Calculated properties

LAK on r²SCAN geometries gives MgZnO2 (Pmc21) with Hf on 6.25% of the Mg sites (1.3×10²¹ cm⁻³) (ordered alloy, periodic array of neutral dopants, at the undoped r2SCAN lattice, no spin-orbit coupling) (remark: the same calculation in HSE06 missed its lab check) an optical effective mass along a (undoped host with as many electrons in rigid bands) of 0.587 m_e, an optical effective mass along b (undoped host with as many electrons in rigid bands) of 0.606 m_e and an optical effective mass along c (undoped host with as many electrons in rigid bands) of 0.596 m_e.